DFT results

transition-state theory on r2SCAN+rVV10 (no better than guessing on published processes) predicts that the initial uptake of tricarbonyl(trimethylenemethane)ruthenium after the inhibitor methanethiol (100 Pa; a full layer wherever it stays) on bare TiN(100) versus amorphous SiO2 with 4.1 OH per nm² (precursor at 10 Pa) (remark: this method missed its lab check on sticking probabilities; first steps on ideal surfaces, not a film's selectivity; one patch of a glass that a learned potential made; the limits are for a further step that takes 1 s or no time; the reference surface relaxed to a lower form; the slab has a lower form; this approach missed its lab check on selectivity; uptake on TiN(100) is rough) has a lower limit of log10 of the uptake rate on TiN(100) over that on SiO2 (150 °C) of -16.5, a lower limit of log10 of the uptake rate on TiN(100) over that on SiO2 (250 °C) of -13.5, a lower limit of log10 of the uptake rate on TiN(100) over that on SiO2 (350 °C) of -11.4, a upper limit of log10 of the uptake rate on TiN(100) over that on SiO2 (150 °C) of -12.9, a upper limit of log10 of the uptake rate on TiN(100) over that on SiO2 (250 °C) of -9.1 and a upper limit of log10 of the uptake rate on TiN(100) over that on SiO2 (350 °C) of -5.7.